First-principles data

Compound	Symmetry	Case	Functional	Remark	Result
Rh	Fm-3m	substitutional Be atom	RPBE on r2SCAN geometries	not checked against measurements	solution energy of Be relative to bulk Be -0.39 eV
Ta4N3	I4/mmm	Na replacing Ta, NaCl-type lattice with ordered vacancies, most favourable of the nonequivalent sites	optB86b-vdW on r2SCAN geometries	not checked against measurements	solution energy of Na relative to bulk Na and bulk Ta 0.87 eV